{"formula": "Cu2Al3", "sg": "P-3m1, no. 164", "case": "unsupported nanowire of diameter 1.06 nm with its axis along [2-1-10], made, 25 atoms/cell, cell formula Al15Cu10", "xc": "RPBE on rescaled r2SCAN geometries", "remark": "this method missed its lab check on elements' work functions; run without spin, though it may be magnetic", "work function [eV]": 4.21}
{"formula": "Ni", "sg": "Fm-3m", "case": "free-standing 0.87 nm diameter [110] nanowire, 14 atoms per repeat", "xc": "PBEsol", "remark": "this method missed its lab check on elements' work functions", "work function [eV]": 4.80}
{"formula": "initially bare Ag(111), after adsorbing 4.6 F per nm²", "case": "0.86 nm² cell", "xc": "r2SCAN+rVV10", "remark": "this method missed its lab check on level shifts", "work function [eV]": 5.96, "change in work function from the unmodified surface [eV]": 1.45}
{"formula": "pristine CoSi2(111) slab with Si-Co-Si trilayer termination after Br adsorption at 12.8 per nm²", "case": "lateral cell area of 1.10 nm²", "xc": "rev-vdW-DF2//r2SCAN+rVV10", "remark": "a rebuilt layer, which a real surface needn't reach", "work function [eV]": 5.08, "change in work function from the unmodified surface [eV]": -0.22}